{"compound": "Si at the Σ11 (113)[1-10] symmetric tilt grain boundary of fcc Ir", "system": "one segregated atom for every 0.86 nm² of boundary", "method": "PBEsol", "remark": "the same calculation in r2SCAN missed its lab check", "impurity segregation energy from substitutional solution in bulk iridium, energetically most favourable site (negative if bound) [eV]": -0.54}